We ran PBEsol+DMFT on a thin film exposing the (100) face of MoCo<sub>2</sub>Pt (around 7 Å in thickness) and found that its maximum long-time d-shell magnetic moment in the paramagnetic phase is 0.721 μ_B, its maximum short-time (τ = 0) d-shell moment is 1.849 μ_B and its quasiparticle mass enhancement 1/Z is 1.715. When a neutral In-on-As antisite (next to 4 Ga) in InGaAs2 (Pmm2) (24-atom cell) is calculated with DFT-HSE06 (remark: doubtful), the computed highest occupied to lowest unoccupied eigenvalue gap is 0.000 eV. When Rh<sub>2</sub>PdAl<sub>3</sub> (P4/mmm, tetragonal) is calculated with PET-OMAD-S (machine-learned potential), the compression modulus is 177 GPa. We ran DFT-HSE06 on the (100) surface of IrSiTe (P21/c) (17.3 Å film) and found that its computed E<sub>g</sub>^dir is 1.205 eV. When a neutral S vacancy defect (Va<sub>S</sub>) (site 1 of 3) in VSnS<sub>3</sub>Te (P3m1, trigonal) (24-atom cell, chemical potentials of the pure elements) is calculated with DFT (LDA) (remark: doubtful: it includes the strain energy of another functional's geometry), the formation enthalpy is 2.93 eV. We ran DFT-r2SCAN on TiAgAl<sub>2</sub>(110) (P4mm, tetragonal) (6.3 Å thick film) and found that its computed electronic band gap is 0.00 eV. When Sb<sub>4</sub>As<sub>2</sub>Se<sub>2</sub>S (C2/m, monoclinic) is calculated with SevenNet-l3i5 (machine-learned potential) (remark: doubtful: it relaxed to a cell whose proportions differ from the given one's by over 8%), the polycrystalline shear wave velocity is 1.239 km/s and the Debye temperature from elastic wave velocities is 134.1 K. When tetragonal ordered In$_{0.25}$Ga$_{0.25}$Al$_{0.5}$N (I$\bar{4}$2m, #121) is calculated with DFT (LDA), the computed width of the largest electronic gap close to E<sub>F</sub> is 1.971 eV and the computed highest occupied to lowest unoccupied eigenvalue gap is 1.971 eV. When LaRhGe(010) (C2/m, monoclinic) (8.8 Å thick film) is calculated with WC, the computed electronic band gap is 0.00 eV. When the (11-20) surface of Hf4InGaN2 (P-6m2) (8.0 Å film) is calculated with r2SCAN+SOC (remark: doubtful), the DOS near E<sub>F</sub> (about ±0.2 eV) is 0.484 states/eV per atom. When V<sub>5</sub>Si(100) (Cmmm, orthorhombic) (6.1 Å thick film) is calculated with DFT-PBEsol, the computed electronic band gap is 0.00 eV. When Rb<sub>4</sub>IrO<sub>4</sub> (I4/m, tetragonal) is calculated with DFT-PBEsol (remark: not the ground state), the compression modulus is 25 GPa. When Pb<sub>4</sub>CdTe<sub>5</sub>(100) (C2/m, monoclinic) (3.9 Å thick film) is calculated with DFT-PBEsol, the work function φ is 4.47 eV. When Y<sub>4</sub>P<sub>2</sub>TeSe (C2/m, monoclinic) is calculated with PET-MAD-S 1.6 (machine-learned potential), the isotropic shear modulus μ (Hill approximation) is 42.33 GPa, the modulus of elasticity (Hill average) is 104.5 GPa, the highest Γ-point phonon frequency of the simulation cell is 306.0 cm-1, the energy relative to the composition-weighted average of Y<sub>2</sub>PTe and Y<sub>2</sub>PSe in their P63/mmc forms is 10.70 meV per atom, the Poisson's ratio from the Hill-averaged bulk and shear moduli is 0.234 and the longitudinal wave velocity of the polycrystalline aggregate is 4.863 km/s. When a neutral S-on-W antisite (S<sub>W</sub>) (next to 4 S and 2 Se) in W<sub>2</sub>S<sub>3</sub>Se (Pc, monoclinic) (48-atom cell, chemical potentials of the pure elements) is calculated with rVV10, the formation enthalpy is 4.99 eV. We ran DFT-PBEsol on Hf<sub>6</sub>Si<sub>2</sub>P(10-10) (P-62m, hexagonal) (12.4 Å thick film) and found that its γ<sub>surf</sub> is 2.40 J/m^2.